[LC-ωPBE-D3(BJ)/SMD//B3LYP-D4 with no outer waters] solution-phase equilibrium C5HF6O2⁻ + [Ni(H2O)6]²⁺ ⇌ [Ni(C5HF6O2)(H2O)4]⁺ + 2 H2O (solvent: water), ligand, in any protonation state: hexafluoroacetylacetonate (remark: the same calculation in ωB97M-V/SMD missed its lab check; the method's mean absolute error on like measurements is 8.8 log units): log10 K_assoc at T = 25 °C = 8.8
[PBE0-D3(BJ)/SMD//B3LYP-D4 with 12 explicit outer waters] formation of [La(C3H2O4)(H2O)8]⁺ and H2O from [La(H2O)9]³⁺ and C3H2O4²⁻ in aqueous solution, ligand, in any protonation state: malonate (remark: the same calculation in ωB97M-V/SMD missed its lab check; the method's mean absolute error on like measurements is 2.2 log units): log10 K_assoc at T = 25 °C = 7.3
[PBE0-D3(BJ)/SMD//B3LYP-D4 with 12 explicit outer waters] [Ru(H2O)6]³⁺(aq) + C3H5O3⁻(aq) ⇌ [Ru(C3H5O3)(H2O)4]²⁺(aq) + 2 H2O, ligand, in any protonation state: L-lactate (remark: the same calculation in ωB97M-V/SMD missed its lab check; the method's mean absolute error on like measurements is 2.2 log units; a structure keeps a stray imaginary mode): log10 K_assoc at T = 25 °C = 7.4
[r2SCAN-D4/SMD//B3LYP-D4 with no outer waters] [Cu(H2O)4]⁺(aq) + C3H4N2(aq) ⇌ [Cu(C3H4N2)(H2O)2]⁺(aq) + 2 H2O, ligand, in any protonation state: imidazole (remark: the same calculation in ωB97M-V/SMD missed its lab check; the method's mean absolute error on like measurements is 8.8 log units): log10 K_assoc at T = 25 °C = 9.1
[LC-ωPBE-D3(BJ)/SMD//B3LYP-D4 with no outer waters] aqueous-phase ligand exchange [Zn(H2O)6]²⁺ + C4H4NO2⁻ → [Zn(C4H4NO2)(H2O)5]⁺ + H2O, ligand, in any protonation state: succinimidate (remark: the same calculation in ωB97M-V/SMD missed its lab check; the method's mean absolute error on like measurements is 8.8 log units): log10 K_assoc at T = 25 °C = 10.5
[PBE0-D3(BJ)/SMD//B3LYP-D4 with 12 explicit outer waters] solution-phase equilibrium C3H6NO3⁻ + [Cu(H2O)6]²⁺ ⇌ [Cu(C3H6NO3)(H2O)4]⁺ + 2 H2O (solvent: water), ligand, in any protonation state: L-serinate (remark: the same calculation in ωB97M-V/SMD missed its lab check; the method's mean absolute error on like measurements is 2.2 log units): log10 K_assoc at T = 25 °C = 11.9
[PBE0-D3(BJ)/SMD//B3LYP-D4 with 12 explicit outer waters] reaction [Ag(CN)(H2O)] + CN⁻ ⇌ [Ag(CN)2]⁻ + H2O in aqueous solution, ligand, in any protonation state: cyanide (remark: the same calculation in ωB97M-V/SMD missed its lab check; the method's mean absolute error on like measurements is 2.2 log units): log10 K_assoc at T = 25 °C = 11.1
[PBE0-D3(BJ)/SMD//B3LYP-D4 with no outer waters] aqueous equilibrium [Fe(C2O4)2(H2O)2]⁻ + C2O4²⁻ ⇌ [Fe(C2O4)3]³⁻ + 2 H2O, ligand, in any protonation state: oxalate (remark: the same calculation in ωB97M-V/SMD missed its lab check; the method's mean absolute error on like measurements is 8.8 log units): log10 K_assoc at T = 25 °C = 14.5
[ωB97M-V/C-PCM//B3LYP-D4 with no outer waters] the aqueous equilibrium [Co(H2O)6]²⁺ + C3H2O4²⁻ ⇌ [Co(C3H2O4)(H2O)4] + 2 H2O, ligand, in any protonation state: malonate (remark: the same calculation in ωB97M-V/SMD missed its lab check): log10 K_assoc at T = 25 °C = 18.8
[PBE0-D3(BJ)/SMD//B3LYP-D4 with 12 explicit outer waters] ligand exchange reaction [Ru(H2O)6]²⁺ + C2H3N3 → [Ru(C2H3N3)(H2O)5]²⁺ + H2O in water, ligand, in any protonation state: 1,2,4-triazole (remark: the same calculation in ωB97M-V/SMD missed its lab check; the method's mean absolute error on like measurements is 2.2 log units; a structure keeps a stray imaginary mode): log10 K_assoc at T = 25 °C = 9.1
[ωB97M-V/C-PCM//B3LYP-D4 with no outer waters] anation of aqueous [AuCl3(H2O)] by Cl⁻ to give [AuCl4]⁻ and H2O (remark: the same calculation in ωB97M-V/SMD missed its lab check): log10 K_assoc at T = 25 °C = 14.9
[ωB97M-V/SMD//B3LYP-D4 with no outer waters] the aqueous equilibrium [Zn(H2O)6]²⁺ + NH3 ⇌ [Zn(NH3)(H2O)5]²⁺ + H2O (remark: this method missed its lab check; the method's mean absolute error on like measurements is 8.1 log units): log10 K_assoc at T = 25 °C = 5.3, standard-state reaction Gibbs free energy (25 °C) = -30.2 kJ/mol
[LC-ωPBE-D3(BJ)/SMD//B3LYP-D4 with no outer waters] reaction [Ga(C3H4N2)(H2O)5]³⁺ + C3H4N2 ⇌ [Ga(C3H4N2)2(H2O)4]³⁺ + H2O in aqueous solution, ligand, in any protonation state: imidazole (remark: the same calculation in ωB97M-V/SMD missed its lab check; the method's mean absolute error on like measurements is 8.8 log units): log10 K_assoc at T = 25 °C = 6.7
[r2SCAN-D4/SMD//B3LYP-D4 with no outer waters] conversion of [Cu(H2O)6]²⁺ to dissolved [Cu(C7H4O3)(H2O)4] in water with uptake of one C7H4O3²⁻ and loss of 2 H2O, ligand, in any protonation state: salicylate (remark: the same calculation in ωB97M-V/SMD missed its lab check; the method's mean absolute error on like measurements is 8.8 log units): log10 K_assoc at T = 25 °C = 28.4
[DLPNO-CCSD(T)/CBS//B3LYP-D4 plus ωB97M-V/SMD solvation with no outer waters] aqueous equilibrium [Ag(NH3)2]⁺ + NH3 ⇌ [Ag(NH3)3]⁺ (remark: the same calculation in ωB97M-V/SMD missed its lab check; the method's mean absolute error on like measurements is 9.5 log units): log10 K_assoc at T = 25 °C = -2.4
[ωB97M-V/C-PCM//B3LYP-D4 with no outer waters] formation of [Ni(C10H8N2)(H2O)4]²⁺ from [Ni(H2O)6]²⁺ and C10H8N2 with release of 2 H2O in aqueous solution, ligand, in any protonation state: 2,2′-bipyridine (remark: the same calculation in ωB97M-V/SMD missed its lab check): log10 K_assoc at T = 25 °C = 15.1
[ωB97M-V/SMD//B3LYP-D4 with no outer waters] aqueous ligand substitution [Ru(H2O)6]³⁺ + C6H15NO3 → [Ru(C6H15NO3)(H2O)3]³⁺ + 3 H2O, ligand, in any protonation state: triethanolamine (remark: this method missed its lab check; the method's mean absolute error on like measurements is 8.1 log units): log10 K_assoc at T = 25 °C = 19.6, standard-state reaction Gibbs free energy (25 °C) = -112.1 kJ/mol
[r2SCAN-D4/SMD//B3LYP-D4 with 12 explicit outer waters] the aqueous equilibrium [Sn(H2O)5]²⁺ + F⁻ ⇌ [SnF(H2O)3]⁺ + 2 H2O (remark: the same calculation in ωB97M-V/SMD missed its lab check; the method's mean absolute error on like measurements is 1.9 log units): log10 K_assoc at T = 25 °C = 3.9
[PBE0-D3(BJ)/SMD//B3LYP-D4 with 12 explicit outer waters] the aqueous equilibrium [Cu(H2PO4)(H2O)4]⁺ + H2PO4⁻ ⇌ [Cu(H2PO4)2(H2O)3] + H2O, ligand, in any protonation state: phosphate (remark: the same calculation in ωB97M-V/SMD missed its lab check; the method's mean absolute error on like measurements is 2.2 log units): log10 K_assoc at T = 25 °C = 5.0
[DLPNO-CCSD(T)/CBS//B3LYP-D4 plus ωB97M-V/SMD solvation with no outer waters] binding of CH3O3S⁻ to [Cu(H2O)4]⁺ in water to form [Cu(CH3O3S)(H2O)3] and H2O, ligand, in any protonation state: methanesulfonate (remark: the same calculation in ωB97M-V/SMD missed its lab check; the method's mean absolute error on like measurements is 9.5 log units): log10 K_assoc at T = 25 °C = 0.3
[r2SCAN-D4/SMD//B3LYP-D4 with no outer waters] aqueous-phase ligand exchange [Al(C6H4O2)(H2O)4]⁺ + C6H4O2²⁻ → [Al(C6H4O2)2(H2O)2]⁻ + 2 H2O, ligand, in any protonation state: catecholate (remark: the same calculation in ωB97M-V/SMD missed its lab check; the method's mean absolute error on like measurements is 8.8 log units): log10 K_assoc at T = 25 °C = 32.0
[PBE0-D3(BJ)/SMD//B3LYP-D4 with 12 explicit outer waters] [ZnF2(H2O)4](aq) + F⁻(aq) ⇌ [ZnF3(H2O)2]⁻(aq) + 2 H2O (remark: the same calculation in ωB97M-V/SMD missed its lab check; the method's mean absolute error on like measurements is 2.2 log units): log10 K_assoc at T = 25 °C = 0.0
[LC-ωPBE-D3(BJ)/SMD//B3LYP-D4 with no outer waters] ligand exchange reaction [Mn(NH3)5(H2O)]²⁺ + NH3 → [Mn(NH3)6]²⁺ + H2O in water (remark: the same calculation in ωB97M-V/SMD missed its lab check; the method's mean absolute error on like measurements is 8.8 log units): log10 K_assoc at T = 25 °C = 1.6
[ωB97M-V/SMD//B3LYP-D4 with 12 explicit outer waters] aqueous equilibrium [Ag(CN)2]⁻ + CN⁻ ⇌ [Ag(CN)3]²⁻, ligand, in any protonation state: cyanide (remark: this method missed its lab check; the method's mean absolute error on like measurements is 1.8 log units): log10 K_assoc at T = 25 °C = 3.9, standard-state reaction Gibbs free energy (25 °C) = -22.0 kJ/mol
[DLPNO-CCSD(T)/CBS//B3LYP-D4 plus ωB97M-V/SMD solvation with no outer waters] aqueous equilibrium [AuCl2]⁻ + Cl⁻ ⇌ [AuCl3]²⁻ (remark: the same calculation in ωB97M-V/SMD missed its lab check; the method's mean absolute error on like measurements is 9.5 log units): log10 K_assoc at T = 25 °C = -12.5
[ωB97M-V/SMD//B3LYP-D4 with 12 explicit outer waters] reaction [Ga(NH3)3(H2O)3]³⁺ + NH3 ⇌ [Ga(NH3)4(H2O)2]³⁺ + H2O in aqueous solution (remark: this method missed its lab check; the method's mean absolute error on like measurements is 1.8 log units): log10 K_assoc at T = 25 °C = 2.4, standard-state reaction Gibbs free energy (25 °C) = -13.5 kJ/mol
[ωB97M-V/SMD//B3LYP-D4 with no outer waters] reaction [In(H2O)6]³⁺ + CH4N2O ⇌ [In(CH4N2O)(H2O)5]³⁺ + H2O in aqueous solution, ligand, in any protonation state: urea (remark: this method missed its lab check; the method's mean absolute error on like measurements is 8.1 log units): log10 K_assoc at T = 25 °C = 2.1, standard-state reaction Gibbs free energy (25 °C) = -12.0 kJ/mol
[r2SCAN-D4/SMD//B3LYP-D4 with no outer waters] solution-phase equilibrium H2P2O7²⁻ + [Ni(H2O)6]²⁺ ⇌ [Ni(H2P2O7)(H2O)5]⁰ + H2O (solvent: water), ligand, in any protonation state: pyrophosphate (remark: the same calculation in ωB97M-V/SMD missed its lab check; the method's mean absolute error on like measurements is 8.8 log units): log10 K_assoc at T = 25 °C = 12.7
[r2SCAN-D4/SMD//B3LYP-D4 with no outer waters] formation of [Cu(C3H6NO2)(H2O)] and 3 H2O from [Cu(H2O)4]⁺ and C3H6NO2⁻ in aqueous solution, ligand, in any protonation state: L-alaninate (remark: the same calculation in ωB97M-V/SMD missed its lab check; the method's mean absolute error on like measurements is 8.8 log units): log10 K_assoc at T = 25 °C = 13.7
[ωB97M-V/C-PCM//B3LYP-D4 with no outer waters] the aqueous equilibrium [Fe(H2O)6]³⁺ + C4H5NO4²⁻ ⇌ [Fe(C4H5NO4)(H2O)3]⁺ + 3 H2O, ligand, in any protonation state: L-aspartate (remark: the same calculation in ωB97M-V/SMD missed its lab check): log10 K_assoc at T = 25 °C = 49.6
[r2SCAN-D4/SMD//B3LYP-D4 with 12 explicit outer waters] the aqueous equilibrium [MoF5(H2O)]²⁻ + F⁻ ⇌ [MoF6]³⁻ + H2O (remark: the same calculation in ωB97M-V/SMD missed its lab check; the method's mean absolute error on like measurements is 1.9 log units): log10 K_assoc at T = 25 °C = -1.3
[ωB97M-V/SMD//B3LYP-D4 with 12 explicit outer waters plus a DLPNO-CCSD(T) correction found without them] substitution of H2O in [GaCl(H2O)5]²⁺ by Cl⁻ to give [GaCl2(H2O)4]⁺ in water (remark: the same calculation in ωB97M-V/SMD missed its lab check; the method's mean absolute error on like measurements is 2.3 log units): log10 K_assoc at T = 25 °C = 1.3